compound & case & functional & average distance between the defect P atom and 4 neighboring O atoms [angstrom] & average distance between the defect B atom and 4 neighboring O atoms [angstrom] \\
\hline
hafnon (HfO$_{4}$Si) & substitutional boron impurity at the silicon site neighboring a substitutional phosphorus impurity at the silicon site, defect charge 0, Cs point symmetry & RPBE at r2SCAN's lattice & 1.549 & 1.510 \\